| Crystal | Space group | Method | ΔEf [eV per atom] |
|---|---|---|---|
| Ba2CrO6Pu | No. 225 | r2SCAN+U | -3.07 |
| AgGaI2Br2 | P1 | r2SCAN+rVV10 | -0.62 |
| Fe2Co5AlB2 | P4/mbm | r²SCAN | -0.23 |
| FeP2O7 | P21/c | r2SCAN+U | -2.05 |
| MgMnO5Si | No. 2 | r2SCAN+U | -2.60 |
| ordered TaW0.8Mo0.2 | No. 123 | r²SCAN | -0.12 |
| Co2Ga3La | No. 63 | r²SCAN | -0.44 |
| CaMg2MoN4 | No. 31 | r²SCAN | -1.07 |
| AsGe | No. 166 | r2SCAN+rVV10 | -0.03 |
| C17H12Cl2N2O2S2 | No. 2 | r2SCAN+rVV10 | -0.08 |
| Ag5La4Pt2 | No. 10 | r²SCAN | -0.57 |
| F3N2Pd | No. 12 | r2SCAN+rVV10 | -0.91 |
| Mn3RhSe6 | R3 | r²SCAN | -0.67 |
| Mn3Pd7 | No. 12 | r²SCAN | -0.41 |
| LaMg8Pd4 | No. 139 | r²SCAN | -0.48 |
| Ga3Ir2Ti3 | No. 189 | r²SCAN | -0.72 |
| Cu4MgNiZn2 | No. 123 | r²SCAN | -0.06 |
| SrRuOsO6 | P312 | r²SCAN | -1.68 |
| Ga6SrY2 | No. 191 | r²SCAN | -0.68 |
| AgAs2AuBa2 | No. 187 | r2SCAN+rVV10 | -1.01 |
| PbRb2S4Sn2 | No. 12 | r2SCAN+rVV10 | -0.86 |
| parafransoletite (Ca3Be2(HPO4)2(PO4)2·4H2O) | - | r²SCAN | -2.22 |
| PtRhSi2Sr | No. 119 | r²SCAN | -0.94 |
| BaMgSn3 | No. 107 | r²SCAN | -0.43 |